Compound & Space group & System & Functional & Remark & Result \\
\hline
AlTaO4 & #12 & -3.6% biaxial strain in the (001) plane, other dimensions held & PBE & - & directionally averaged hole effective mass (harmonic mean) 2.473 m₀; strain energy 46.91 meV/atom; mean in-plane stress σ_∥ (positive = tensile) -18.95 GPa \\
vacancy-ordered double perovskite Cs2TeCl6 & Fm-3m & -1.5% uniaxial strain along [110], other dimensions held & PBEsol & doubtful & directionally averaged hole effective mass (harmonic mean) 1.984 m₀ \\
Ba3NiTa2O9 & #164 & - & PBEsol & doubtful & directionally averaged hole effective mass (harmonic mean) 3.939 m₀ \\
Sr2HfSnO6 & #225 & - & mBJ & doubtful & directionally averaged hole effective mass (harmonic mean) 1.422 m₀ \\
sulvanite Cu3NbS4 & - & -1% uniaxial strain along [001] & PBEsol & - & directionally averaged hole effective mass (harmonic mean) 0.746 m₀; strain energy 0.716 meV/atom; σ_uniaxial (tensile > 0) -1.048 GPa \\
rutile SnO2 & - & - & LDA & - & directionally averaged hole effective mass (harmonic mean) 1.359 m₀ \\
KLaTi2O6 & #121 & - & BLYP & doubtful & directionally averaged hole effective mass (harmonic mean) 1.369 m₀ \\
ordered InGa0.5Al0.5S3 & #146 & - & PBE+D2 & - & directionally averaged hole effective mass (harmonic mean) 0.694 m₀ \\
GeSi3O8 & Immm & -1.5% biaxial strain in the (010) plane & PBEsol & - & directionally averaged hole effective mass (harmonic mean) 1.211 m₀; strain energy 9.012 meV/atom; mean in-plane stress σ_∥ (positive = tensile) -12.08 GPa \\
ordered Ba0.5Sr0.5HfO3 & #123 & -1% uniaxial strain along [001] & PBE & doubtful & directionally averaged hole effective mass (harmonic mean) 1.211 m₀ \\
GeTi3O8 & #149 & -3% uniaxial strain along [0001] & r2SCAN & doubtful & directionally averaged hole effective mass (harmonic mean) 2.628 m₀ \\
YScGaN3 & I4mm & - & LDA & doubtful & directionally averaged hole effective mass (harmonic mean) 0.388 m₀ \\
RbMgBi & #129 & - & revTPSS & - & directionally averaged hole effective mass (harmonic mean) 0.414 m₀ \\
Pb3HfTiO7 & #107 & - & PBEsol & - & directionally averaged hole effective mass (harmonic mean) 0.621 m₀ \\
ordered Mg0.75Hg0.25S0.25Te0.75 & #25 & -0.5% uniaxial strain along [100] & PBEsol & - & directionally averaged hole effective mass (harmonic mean) 0.310 m₀; strain energy 0.090 meV/atom; σ_uniaxial (tensile > 0) -0.185 GPa \\
ordered PbZr0.5Ti0.5O3 & #107 & -1% biaxial strain in the (001) plane & PBEsol & - & directionally averaged hole effective mass (harmonic mean) 0.484 m₀; strain energy 1.807 meV/atom; mean in-plane stress σ_∥ (positive = tensile) -2.053 GPa \\
AlPN2 & - & sheet & LDA & doubtful & directionally averaged hole effective mass (harmonic mean) 2.062 m₀ \\
ZrGeO4 & P4/nbm & - & LDA & doubtful & directionally averaged hole effective mass (harmonic mean) 2.543 m₀ \\
NbVO5 & #8 & -3.6% biaxial strain in the (001) plane, other dimensions held & RPBE & - & directionally averaged hole effective mass (harmonic mean) 2.011 m₀ \\
MgZn5O6 & Cm & +2.4% uniaxial strain along [100], other dimensions held & PBE & - & directionally averaged hole effective mass (harmonic mean) 0.567 m₀; strain energy 3.101 meV/atom; σ_uniaxial (tensile > 0) 4.350 GPa \\
InGa3Al2N6 & P3m1 & +1.5% biaxial strain in the (0001) plane & PBE+D4 & - & directionally averaged hole effective mass (harmonic mean) 0.696 m₀ \\
HgZn5S6 & #156 & - & PBEsol & - & directionally averaged hole effective mass (harmonic mean) 0.500 m₀ \\
rhombohedral SbI3 & #148 & - & r2SCAN+D3(BJ) & - & directionally averaged hole effective mass (harmonic mean) 2.178 m₀ \\
α-NaAlO2 & #166 & - & PBE & doubtful & directionally averaged hole effective mass (harmonic mean) 2.314 m₀ \\
LaYAl2O6 & #121 & -3% biaxial strain in the (001) plane & PBE & doubtful & directionally averaged hole effective mass (harmonic mean) 0.956 m₀ \\
ordered Cd0.2Zn0.8S & #160 & +2.25% uniaxial strain along [0001], other dimensions held & PBEsol & - & directionally averaged hole effective mass (harmonic mean) 0.503 m₀; strain energy 4.011 meV/atom; σ_uniaxial (tensile > 0) 3.051 GPa \\
ordered Cd0.5Hg0.5S & #160 & on the lattice of MgHgS2 & PBE & doubtful: the gap is so narrow that the bands may be inverted & directionally averaged hole effective mass (harmonic mean) 0.095 m₀ \\
PdSeO4 & C2/c & - & PBEsol & - & directionally averaged hole effective mass (harmonic mean) 2.408 m₀ \\
Mg2WGeO6 & R3 & - & revPBE & doubtful & directionally averaged hole effective mass (harmonic mean) 1.682 m₀ \\
ordered Ge1.5Si1.5N4 & #174 & -3% biaxial strain in the (0001) plane & PBEsol & - & directionally averaged hole effective mass (harmonic mean) 1.305 m₀; strain energy 30.50 meV/atom; mean in-plane stress σ_∥ (positive = tensile) -14.31 GPa \\
ordered Mg0.5Zn0.5O & #6 & +1.5% shear strain between [001] and [010] & GLLB-SC & doubtful & directionally averaged hole effective mass (harmonic mean) 1.003 m₀ \\
LiNbO3 & #12 & -0.5% biaxial strain in the (001) plane & PBE & - & directionally averaged hole effective mass (harmonic mean) 1.477 m₀ \\